{"compound": "Ta3Mo", "space_group": "Pmma", "system": "(001) surface, 9.2 Å film", "method": "r2SCAN", "E_vac − EF [eV]": 4.90}
{"compound": "rock-salt neptunium phosphide", "system": "Nb_Np center, 1/16 substitution", "method": "HSE06", "density of states within about 0.4 eV of the Fermi energy [states/eV per atom]": 0.352, "spin polarization around the Fermi energy [%]": 56.04, "total magnetic moment per cell [μ_B]": 55.91, "maximum local spin moment [μ_B]": 3.435}